Calculated properties

Task: estimate the r2SCAN+SOC result for the (010) surface of La2In (space group Pnma) (8.3 Å film).
Answer: E_vac − EF 3.19 eV

Q: What does hybrid DFT (HSE06) give for the (001) surface of Pd₈Zn₂As (space group Immm, no. 71) (13.2 Å film)?
A: The E_vac − EF is 4.91 eV.

Task: estimate the r2SCAN+SOC result for the (112̄0) surface of IrPd₅ (space group P6̄m2, no. 187) (6.8 Å film).
Answer: E_vac − EF 4.78 eV

Q: What does hybrid DFT (HSE06) give for the (110) surface of Rh4PdAl5 (space group P4/mmm) (8.3 Å film)?
A: The E_vac − EF is 4.76 eV.

Task: estimate the hybrid DFT (HSE06) result for the (110) surface of Co₂Ni₂GeSi₃ (space group Fmm2, no. 42) (11.0 Å film) (remark: doubtful).
Answer: E_vac − EF 4.65 eV

Task: estimate the DFT (r2SCAN) result for the (010) surface of Ba₃TcO₆ (space group C2/m, no. 12) (6.0 Å film).
Answer: E_vac − EF 2.21 eV

Q: What does hybrid DFT (HSE06) give for a slab model of the (110) surface of Ti₃Sn (about 10 Å thick)?
A: The E_vac − EF is 4.64 eV.

Task: estimate the r2SCAN+SOC result for the (001) surface of BaMgAg (space group Pnma, no. 62) (13.5 Å film).
Answer: E_vac − EF 2.22 eV

Q: What does TASK give for the (110) surface of TiTaNiAu (space group P4mm, no. 99) (6.7 Å film)?
A: The E_vac − EF is 4.09 eV.

Task: estimate the DFT-PBEsol result for the (110) surface of Ir3Rh5 (space group P4/mmm) (7.6 Å film).
Answer: E_vac − EF 5.43 eV

Q: What does r2SCAN+SOC give for the (110) surface of La₅NS₄ (space group I4/mmm, no. 139) (8.6 Å film)?
A: The E_vac − EF is 1.99 eV.

Task: estimate the r2SCAN+SOC result for the (100) surface of Mo₅Ag (space group P2/m, no. 10) (5.3 Å film).
Answer: E_vac − EF 4.11 eV